Calculated properties

At the rev-vdW-DF2 level, Pb$_2$ZrTiO$_6$ (PZT 50/50) (space group I4mm, tetragonal) shows a magnetic moment of 0.00 μ_B/atom.
At the r2SCAN level, CuPS$_3$ (space group P4$_2$/mnm, tetragonal) shows a magnetic moment of 0.00 μ_B/atom.
According to r2SCAN, Ac$_4$Rh$_6$Pd$_7$ (space group Im$\bar{3}$m, cubic) has a magnetic moment of 0.00 μ_B/atom.
According to r2SCAN+rVV10, LaRh2As2 (space group P4/nmm) (remark: the magnetic order is undecided) has a magnetic moment of 0.00 μ_B/atom.
At the r2SCAN level, HgSeSO$_7$ (space group P2$_1$, monoclinic) shows a magnetic moment of 0.00 μ_B/atom.
According to r2SCAN, OsRh$_6$Ir$_4$ (space group C2/m, monoclinic) has a magnetic moment of 0.00 μ_B/atom.
According to rev-vdW-DF2, Zn$_2$P$_2$S$_6$ (zinc phosphorus trisulfide) (space group C2/m, monoclinic) has a magnetic moment of 0.00 μ_B/atom.
According to r2SCAN, Nb$_4$ZnGe$_3$ (space group I4/mcm, tetragonal) has a magnetic moment of 0.00 μ_B/atom.
According to r2SCAN, ordered Ga$_{1.125}$Al$_{0.875}$O$_3$ (space group R3, rhombohedral) has a magnetic moment of 0.00 μ_B/atom.
According to r2SCAN, Cu2MnAl Heusler alloy (space group Fm-3m) has a magnetic moment of 0.94 μ_B/atom. As measured, it has a saturation moment per atom of 1 μB (extrapolated to 0 K).
According to r2SCAN, DyNiGe2 (space group Immm) (remark: 4f moments left out) has a magnetic moment of 0.00 μ_B/atom.
According to r2SCAN+rVV10, AgBiTe2 (space group R-3m) has a magnetic moment of 0.00 μ_B/atom.
At the r2SCAN+rVV10 level, CsHgSbSe$_3$ (space group P2$_1$/c, monoclinic) shows a magnetic moment of 0.00 μ_B/atom.
According to PBE, YGa$_2$ (space group P6/mmm, hexagonal) has a magnetic moment of 0.00 μ_B/atom.
According to r2SCAN, MgPtAu (space group Pnma, orthorhombic) has a magnetic moment of 0.00 μ_B/atom.
According to r2SCAN, NaCl-type strontium sulfide has a magnetic moment of 0.00 μ_B/atom.
At the r2SCAN level, AlB4O6N (space group P63mc) shows a magnetic moment of 0.00 μ_B/atom.
At the r2SCAN+rVV10 level, Ga$_2$UO$_6$ (space group P$\bar{3}$1m, trigonal) shows a magnetic moment of 0.00 μ_B/atom.
According to r2SCAN+rVV10, CsCl-type TiZn has a magnetic moment of 0.00 μ_B/atom.
According to r2SCAN+rVV10, BaMg$_2$Sb$_2$ (space group P$\bar{3}$m1, trigonal) has a magnetic moment of 0.00 μ_B/atom.
At the r2SCAN+rVV10 level, Cu2ZnHfTe4 (space group P-42m) shows a magnetic moment of 0.00 μ_B/atom.
At the r2SCAN level, T′-La2PdO4 (space group I4/mmm) shows a magnetic moment of 0.00 μ_B/atom.
At the PBE level, BaIr2Ge2 (space group I4/mmm) shows a magnetic moment of 0.00 μ_B/atom.
According to r2SCAN+rVV10, CaSeO$_4$·2H$_2$O (space group C2/c, monoclinic) has a magnetic moment of 0.00 μ_B/atom.